First-principles data

| compound | space group | method | result |
|---|---|---|---|
| BaRhAgSb2 | P4/nmm | r2SCAN+rVV10 | electrons per atom (filled shells, Ba 5p) 6.0; band centre from the Fermi level (filled shells, Ba 5p) -13.35 eV; electrons per atom (filled shells, Rh 4d) 8.5; band centre from the Fermi level (filled shells, Rh 4d) -2.49 eV; electrons per atom (filled shells, Ag 4d) 9.8; band centre from the Fermi level (filled shells, Ag 4d) -4.78 eV |
| Y3Ni2Ga9 | Immm | DFT (r2SCAN) | electrons per atom (filled shells, Y 4d) 2.2; band centre from the Fermi level (filled shells, Y 4d) -2.56 eV; electrons per atom (filled shells, Ni 3d) 8.9; band centre from the Fermi level (filled shells, Ni 3d) -1.97 eV; electrons per atom (filled shells, Ga 4s) 1.0; band centre from the Fermi level (filled shells, Ga 4s) -7.06 eV |
| NbBaKS4 | Pnma | r2SCAN+rVV10 | electrons per atom (filled shells, K 3p) 6.0; band centre from the valence band top (filled shells, K 3p) -13.09 eV; electrons per atom (filled shells, Ba 5p) 6.0; band centre from the valence band top (filled shells, Ba 5p) -12.03 eV; electrons per atom (filled shells, Nb 4d) 3.9; electrons per atom (filled shells, S 3p) 4.8 |
| C10H9BrO3 | P2_1 | r2SCAN+rVV10 | electrons per atom (filled shells, Br 4p) 5.0; band centre from the valence band top (filled shells, Br 4p) -2.40 eV |
| BiSc4SbTe2 | P2/m | r2SCAN+rVV10 | electrons per atom (filled shells, Sc 3d) 1.9; band centre from the Fermi level (filled shells, Sc 3d) -2.76 eV; electrons per atom (filled shells, Bi 6s) 1.7; band centre from the Fermi level (filled shells, Bi 6s) -11.64 eV; electrons per atom (filled shells, Bi 6p) 4.0; band centre from the Fermi level (filled shells, Bi 6p) -3.02 eV |
| BaSbF5 | Pbcm | DFT (r2SCAN) | electrons per atom (filled shells, F 2p) 5.7; band centre from the valence band top (filled shells, F 2p) -3.23 eV |
| V2S3 | P2_1/m | DFT (r2SCAN) | electrons per atom (filled shells, V 3d) 3.7; band centre from the valence band top (filled shells, V 3d) -2.36 eV; electrons per atom (filled shells, S 3p) 4.6; band centre from the valence band top (filled shells, S 3p) -3.82 eV |
| Ni4MgSb | F-43m | DFT (r2SCAN) | electrons per atom (filled shells, Ni 3d) 8.9; band centre from the Fermi level (filled shells, Ni 3d) -1.83 eV; electrons per atom (filled shells, Sb 5s) 1.7; band centre from the Fermi level (filled shells, Sb 5s) -10.33 eV; electrons per atom (filled shells, Sb 5p) 3.7; band centre from the Fermi level (filled shells, Sb 5p) -4.93 eV |
| Ba4Ir3TaO12 | R-3m | DFT (r2SCAN) | electrons per atom (filled shells, O 2p) 5.0; band centre from the valence band top (filled shells, O 2p) -4.18 eV |
| RuK2ONCl5 | Pnma | DFT (r2SCAN) | electrons per atom (filled shells, N 2p) 2.6; band centre from the valence band top (filled shells, N 2p) -8.07 eV; electrons per atom (filled shells, Cl 3p) 5.5; band centre from the valence band top (filled shells, Cl 3p) -2.30 eV |
| Ga3V12Si | Pmmm | DFT (r2SCAN) | electrons per atom (filled shells, V 3d) 4.0; band centre from the Fermi level (filled shells, V 3d) -1.51 eV; electrons per atom (filled shells, Ga 4s) 1.2; band centre from the Fermi level (filled shells, Ga 4s) -7.29 eV; electrons per atom (filled shells, Ga 4p) 2.8; band centre from the Fermi level (filled shells, Ga 4p) -2.83 eV |
| In2ZnTi5 | I4/mmm | DFT (r2SCAN) | electrons per atom (filled shells, In 5p) 2.5; band centre from the Fermi level (filled shells, In 5p) -3.28 eV |